[DFT-r2SCAN] h-PRuZr: N_4d(EF) of Zr in states/(eV·Zr atom) = 0.97, N_4d(EF) of Ru in states/(eV·Ru atom) = 0.94, N_3p(EF) of P in states/(eV·P atom) = 0.21
[DFT-r2SCAN] Ac2AuPd2 (Cmmm): N_6d(EF) of Ac in states/(eV·Ac atom) = 0.80, N_5f(EF) of Ac in states/(eV·Ac atom) = 0.14, N_4d(EF) of Pd in states/(eV·Pd atom) = 0.14, N_5d(EF) of Au in states/(eV·Au atom) = 0.071
[DFT-r2SCAN] YRu2Ga2B (P4/mmm): N_4d(EF) of Y in states/(eV·Y atom) = 0.32, N_4d(EF) of Ru in states/(eV·Ru atom) = 0.42, N_4s(EF) of Ga in states/(eV·Ga atom) = 0.020, N_4p(EF) of Ga in states/(eV·Ga atom) = 0.18, N_2p(EF) of B in states/(eV·B atom) = 0.066
[DFT-r2SCAN] CrGa3Sc2 (P63/mmc): N_3d(EF) of Sc in states/(eV·Sc atom) = 0.38, N_3d(EF) of Cr in states/(eV·Cr atom) = 0.33, N_4s(EF) of Ga in states/(eV·Ga atom) = 0.015, N_4p(EF) of Ga in states/(eV·Ga atom) = 0.061
[DFT-r2SCAN] Mn2Pt9Zn (P4/mmm): N_3d(EF) of Mn in states/(eV·Mn atom) = 0.27, N_5d(EF) of Pt in states/(eV·Pt atom) = 0.81, N_3d(EF) of Zn in states/(eV·Zn atom) = 0.011
[DFT-r2SCAN] Ag2AsBaGe (I4mm): N_5d(EF) of Ba in states/(eV·Ba atom) = 0.20, N_4d(EF) of Ag in states/(eV·Ag atom) = 0.059, N_4s(EF) of Ge in states/(eV·Ge atom) = 0.027, N_4p(EF) of Ge in states/(eV·Ge atom) = 0.49, N_4s(EF) of As in states/(eV·As atom) = 0.021, N_4p(EF) of As in states/(eV·As atom) = 0.24
[DFT-r2SCAN] Ca2Ni3RuAs4 (P-4m2): N_3d(EF) of Ca in states/(eV·Ca atom) = 0.31, N_3d(EF) of Ni in states/(eV·Ni atom) = 0.55, N_4d(EF) of Ru in states/(eV·Ru atom) = 1.14, N_4s(EF) of As in states/(eV·As atom) = 0.057, N_4p(EF) of As in states/(eV·As atom) = 0.37
[DFT-r2SCAN] OsPa2Si2 (Immm): N_6d(EF) of Pa in states/(eV·Pa atom) = 0.52, N_5f(EF) of Pa in states/(eV·Pa atom) = 1.52, N_5d(EF) of Os in states/(eV·Os atom) = 0.43, N_3p(EF) of Si in states/(eV·Si atom) = 0.17
[DFT-r2SCAN] Al3Ge3Sr (R-3): N_4d(EF) of Sr in states/(eV·Sr atom) = 0.13, N_3p(EF) of Al in states/(eV·Al atom) = 0.10, N_4s(EF) of Ge in states/(eV·Ge atom) = 0.012, N_4p(EF) of Ge in states/(eV·Ge atom) = 0.55
[DFT-r2SCAN] AgAs4Sn5 (I4/mmm): N_4d(EF) of Ag in states/(eV·Ag atom) = 0.052, N_5s(EF) of Sn in states/(eV·Sn atom) = 0.13, N_5p(EF) of Sn in states/(eV·Sn atom) = 0.30, N_4s(EF) of As in states/(eV·As atom) = 0.034, N_4p(EF) of As in states/(eV·As atom) = 0.33
[DFT-r2SCAN] Au3InY2 (Fmmm): N_4d(EF) of Y in states/(eV·Y atom) = 0.70, N_5d(EF) of Au in states/(eV·Au atom) = 0.066, N_5s(EF) of In in states/(eV·In atom) = 0.040, N_5p(EF) of In in states/(eV·In atom) = 0.61
[r2SCAN+rVV10] CoLa3Te (Pnma): N_5d(EF) of La in states/(eV·La atom) = 0.46, N_4f(EF) of La in states/(eV·La atom) = 0.048, N_3d(EF) of Co in states/(eV·Co atom) = 0.15, N_5s(EF) of Te in states/(eV·Te atom) = 0.007, N_5p(EF) of Te in states/(eV·Te atom) = 0.060
[DFT-r2SCAN] InSnSr2 (P4/mmm): N_4d(EF) of Sr in states/(eV·Sr atom) = 0.30, N_5s(EF) of In in states/(eV·In atom) = 0.042, N_5p(EF) of In in states/(eV·In atom) = 0.57, N_5s(EF) of Sn in states/(eV·Sn atom) = 0.035, N_5p(EF) of Sn in states/(eV·Sn atom) = 0.43
[DFT-r2SCAN] CaIn2Y (P4/mmm): N_3d(EF) of Ca in states/(eV·Ca atom) = 0.28, N_4d(EF) of Y in states/(eV·Y atom) = 0.84, N_5s(EF) of In in states/(eV·In atom) = 0.036, N_5p(EF) of In in states/(eV·In atom) = 0.32
[DFT-r2SCAN] IrPt4Rh3 (C2/m): N_4d(EF) of Rh in states/(eV·Rh atom) = 1.67, N_5d(EF) of Ir in states/(eV·Ir atom) = 1.31, N_5d(EF) of Pt in states/(eV·Pt atom) = 1.32
[DFT-r2SCAN] C2HfNb3Sn2 (P3m1): N_5d(EF) of Hf in states/(eV·Hf atom) = 0.54, N_4d(EF) of Nb in states/(eV·Nb atom) = 0.89, N_5s(EF) of Sn in states/(eV·Sn atom) = 0.043, N_5p(EF) of Sn in states/(eV·Sn atom) = 0.22, N_2p(EF) of C in states/(eV·C atom) = 0.096